1. bare α-Al2O3(0001), surface Al atom (bonded to 3 O, and to C of the adsorbate; 0.3 Å above the adsorbate-free surface's top heavy atom) beside the adsorbed product of the step CCTBA → CO* + C11H10Co2O5* (CCTBA dissociates at its Co-C bond), coverage 0.73 per nm²: PBEsol ΔSCF on r2SCAN+rVV10 geometries (remark: its lab check passed, but had no case like this; its calibration, in a metal, may not carry over; the product may have lower forms) Al 2p3/2 BE (vs. E_vac of the adsorbate-free surface, one-point calibration to experiment) 78.53 eV